Computed values

Crystal & Space group & experiment & Functional & Remark & Enthalpy of formation [eV atom⁻¹] \\
\hline
Ag5CuSn2 & Pm & - & PBEsol & - & -0.02 \\
Al4CuRh & P4/mmm & - & PET-OMAD-S (machine-learned potential) & - & -0.37 \\
Al5NAs4 & R3m & - & PBEsol+D3(BJ) & - & -0.38 \\
Al4Au3Ag3La2 & Amm2 & - & r²SCAN+D3(BJ) & doubtful: it includes the strain energy of another functional's geometry & -0.54 \\
BaPbSn2O6 & P4/mmm & - & MACE-MPA-0 (machine-learned potential) & - & -1.91 \\
Sn3HfS8 & R-3m & - & PBEsol & doubtful: it includes the strain energy of another functional's geometry & -0.66 \\
tetragonal Ru2Si3 & - & - & PBEsol & - & -0.67 \\
NiCoSi2 & Pmn2_1 & - & PBE & - & -0.53 \\
CuAl2 & P4/mmm & CuAl2 (I4/mcm): formation enthalpy -9.75 kcal/mol, or -0.141 eV/atom (298 K) & SCAN & doubtful: it includes the strain energy of another functional's geometry & -0.10 \\
MgSnO3 & R3m & - & PW91 & doubtful: it includes the strain energy of another functional's geometry & -1.72 \\
PtVS4 & P2/m & - & LDA & doubtful: it includes the strain energy of another functional's geometry & -0.66 \\
NbTaP2 & Pmma & - & PBEsol & - & -0.65 \\
TaOSe & Pmn2_1 & - & PBE & doubtful: it includes the strain energy of another functional's geometry & -1.35 \\
NbHfCN & P3m1 & - & PBEsol & - & -0.85 \\
TaNiGe & Pnma & - & PBE & - & -0.42 \\
ZnSiN2 & P3m1 & - & r²SCAN & doubtful: it includes the strain energy of another functional's geometry & -0.60 \\
VW3Se6Te2 & Pmm2 & - & PBE+D3(BJ) & - & -0.45 \\
Sn2VMoSe8 & P2/m & - & rev-vdW-DF2 & - & -0.39 \\
AlTl & Cmmm & - & PBEsol & - & 0.28 \\
NiPtZr2 & P4/mmm & - & PET-OMat-S (machine-learned potential) & - & -0.64 \\
Zr3Ti3Hg2 & R32 & - & PBEsol & doubtful: it includes the strain energy of another functional's geometry & -0.20 \\
CuInF2Cl2 & P4mm & - & PBE+D3(BJ) & - & -1.29 \\
Al2GaBN4 & Cm & - & SevenNet-l3i5 (machine-learned potential) & - & -0.91 \\
TaScO4 & P-4m2 & - & r²SCAN & doubtful: it includes the strain energy of another functional's geometry & -3.36 \\
NiPt2Fe & Pmmm & - & PET-OMat-S (machine-learned potential) & - & -0.20 \\
Pb2CdSe3 & Immm & - & LDA & doubtful: it includes the strain energy of another functional's geometry & -0.45 \\
GeSnC & P3m1 & - & MACE-MPA-0 (machine-learned potential) & - & 0.60 \\
AlGa2PSb2 & Imm2 & - & rSCAN & doubtful: it includes the strain energy of another functional's geometry & -0.31 \\
GaInSb2 & Ima2 & - & PET-MAD-S 1.6 (machine-learned potential) & - & -0.22 \\
MoTi3N2 & Imm2 & - & r²SCAN & doubtful: it includes the strain energy of another functional's geometry & -1.18 \\
Ta2B & I4/mcm & - & PBEsol & - & -0.56 \\
ZnPd2Ti & Fm-3m & - & optB88-vdW & doubtful: it includes the strain energy of another functional's geometry & -0.56 \\